Simulation summary

C2H6Mg (P2_1/c), lattice fixed to that of C2H6Zn / r²SCAN+D3(BJ) / mean NN distance 1.211 Å / mean distance between the magnesium site and the 2 closest atoms 2.143 Å
Na2VS2F (C2/m), +1.12% [010]/[100] shear strain / PBEsol / mean NN distance 2.369 Å / shortest V–X distance (X in the first shell) 2.393 Å / maximum first-shell V–neighbour separation r_max 2.409 Å
ScCsSe2O8 (P-3m1), lattice fixed to that of ScTlSe2O8 / r2SCAN / mean NN distance 1.795 Å / mean distance between the cesium site and the 12 closest atoms 3.176 Å
CoPt2Cu2 intermetallic (P-3m1), uniaxially strained by +2.4% along [0001], zero transverse strain / PBEsol / mean NN distance 2.600 Å / shortest Pt–X distance (X in the first shell) 2.636 Å / maximum first-shell Pt–neighbour separation r_max 2.710 Å
Zr2WRu3Si3 (zirconium tungsten ruthenium silicide) (Amm2), +3% biaxial (001) strain at constant perpendicular cell length / r2SCAN / mean NN distance 2.564 Å / shortest Si–X distance (X in the first shell) 2.449 Å / maximum first-shell Si–neighbour separation r_max 2.840 Å
In2Al4PSb5 (P3m1), lattice fixed to that of In2Ga4PSb5 / r2SCAN / mean NN distance 2.647 Å / mean distance between the aluminum site and the 4 closest atoms 2.651 Å
SnCdSe2 (tin cadmium selenide), 2D sheet / PBEsol / mean NN distance 2.655 Å / thickness between the outermost atoms 5.032 Å / cell parameter a 4.195 Å / mean distance between the cadmium site and the 4 closest atoms 2.634 Å
BaNiPdP4 (barium nickel palladium phosphide) (I-4m2), uniaxially strained by -1.5% along [100], zero transverse strain / r2SCAN / mean NN distance 2.380 Å / shortest Ba–X distance (X in the first shell) 3.253 Å / maximum first-shell Ba–neighbour separation r_max 3.759 Å
ordered CdS0.6Se0.4 (Immm), +1.5% [001]/[100] shear strain / HSE06 / mean NN distance 2.723 Å / shortest Cd–X distance (X in the first shell) 2.703 Å / maximum first-shell Cd–neighbour separation r_max 2.889 Å
Ba3HfMn2O9 (barium hafnium manganese oxide) (P-3m1), +4.5% [0001]/[11-20] shear strain / r2SCAN / mean NN distance 2.095 Å / shortest Ba–X distance (X in the first shell) 2.702 Å / maximum first-shell Ba–neighbour separation r_max 2.932 Å
Sn3SiS4Se4 (P2/m), +1.5% biaxial (100) strain at constant perpendicular cell length / HSE06+D3 / mean NN distance 2.521 Å / shortest S–X distance (X in the first shell) 2.314 Å / maximum first-shell S–neighbour separation r_max 2.584 Å
CO2 (carbon dioxide) (Pbcn), -2.25% biaxial (100) strain at constant perpendicular cell length / HSE06+D3 / mean NN distance 1.162 Å / shortest C–X distance (X in the first shell) 1.162 Å / maximum first-shell C–neighbour separation r_max 1.162 Å
MoRh intermetallic (Cmmm), lattice fixed to that of NbRh / r2SCAN / mean NN distance 2.630 Å / mean distance between the molybdenum site and the 11 closest atoms 2.778 Å
Pt3S5Se (R3), on the lattice of Mo3S5Se / r²SCAN+rVV10 / mean NN distance 2.362 Å / mean distance between the platinum site and the 6 closest atoms 2.372 Å
CS2 (Cmce), +4.5% biaxial strain in the (010) plane, other dimensions held / HSE06+D3 / mean NN distance 1.543 Å / shortest C–X distance (X in the first shell) 1.543 Å / maximum first-shell C–neighbour separation r_max 1.543 Å
InAsS (C2/m), on the lattice of InSbS / r²SCAN+D3(BJ) / mean NN distance 2.567 Å / mean distance between the arsenic site and the 3 closest atoms 2.606 Å